Simulation summary

| Formula | Symmetry | Theory | Calculated band gap [eV] | experiment |
|---|---|---|---|---|
| Eu2AlUO6 | Fm-3m | DFT (r2SCAN) | 0.8 | - |
| SrFe4Al8 | I4/mmm | DFT (r2SCAN) | 0.0 | - |
| Zr3Te4I4 | P3m1 | hybrid DFT (HSE06) | 1.2 | - |
| CrRe3B2 | Cmcm | DFT (r2SCAN) | 0.0 | - |
| Mg2ZnWO6 | R3 | hybrid DFT (HSE06) | 4.6 | - |
| Mg2OsH4 | Cmcm | r²SCAN+rVV10 | 1.8 | - |
| KIBr2 | Pnma | hybrid DFT (HSE06) | 3.0 | - |
| BaLa2CrTe5 | I4/mcm | DFT-PBE | 0.0 | - |
| Ta2O3Cl4 | C2/m | hybrid DFT (HSE06) | 4.3 | - |
| RbLiTe | P4/nmm | DFT-PBE | 2.2 | - |
| K2Mn2V9O17 | P1 | r²SCAN+U | 0.3 | - |
| NiCoSe2 | P-4m2 | DFT (r2SCAN) | 0.0 | - |
| As2S3 | R3c | hybrid DFT (HSE06) | 1.8 | As2S3 (amorphous): optical gap = 2.32 eV (300 K, liquid quenched) |
| calcite-type GaBO3 | - | hybrid DFT (HSE06) | 6.2 | - |
| Sc3Co2NiC3 | Ama2 | DFT (r2SCAN) | 0.0 | - |
| NaLiO | P213 | hybrid DFT (HSE06) | 4.2 | - |
| CeNF | P4/nmm | DFT (r2SCAN) | 1.4 | - |
| AgAuBr4 | C2/c | hybrid DFT (HSE06) | 1.1 | - |
| NaHfOsH6 | F-43m | DFT (r2SCAN) | 0.0 | - |
| CsSbI6 | C2/c | r²SCAN+rVV10 | 0.5 | - |
| Ag2TeS3 | P63cm | hybrid DFT (HSE06) | 1.9 | - |
| Fe3O4 | C2/m | hybrid DFT (HSE06) | 0.3 | - |
| Cs2PbSnTe4 | I-42m | hybrid DFT (HSE06) | 1.1 | - |
| Li2Mn5As4 | I-42m | hybrid DFT (HSE06) | 1.2 | - |